formula & system & theory & remark & log10 of the equilibrium fractional coverage by the intact molecule, ignoring reactions (250 °C) \\
\hline
amorphous SiO$_{2}$ with 4.1×10¹⁴ OH/cm² & H2 adsorbed on a full inhibitor layer of butanoic acid (bound by nPrCOOH + OH* → C4H7O2* + H2O; 3.4 per nm²), 1.45 nm² cell, gas at 10 Pa & transition-state theory on ωB97M-V//r2SCAN+rVV10 & r2SCAN+rVV10 missed its lab check on layers' densities and losses; one patch of a glass that a learned potential made; the slab has a lower form & -7.2 \\
clean (110) surface of tungsten & trichloro(cyclopentadienyl)hafnium adsorbed on a full inhibitor layer of butanethiol (bound by BuSH → C4H9S* + ½ H2; 6.1 per nm²), less one molecule per cell,, 1.48 nm² cell, gas at 10 Pa & transition-state theory on rev-vdW-DF2//r2SCAN+rVV10 & not checked against measurements; the reference layer relaxed to a lower form; with estimated vibrations & -10.6 \\